Computed values

r²SCAN+rVV10//rev-vdW-DF2 predicts that CH₂N(ads) → CH₂(ads) + N(ads) on the Ru(0001) surface (remark: the same calculation in rev-vdW-DF2 missed its lab check) has an activation barrier from the adsorbed reactant of 1.47 eV.